DFT results

orthorhombic Pd4GeSi3 (space group Pmc21, orthorhombic) / DFT (PBEsol) / formation energy per atom: -0.59 eV per atom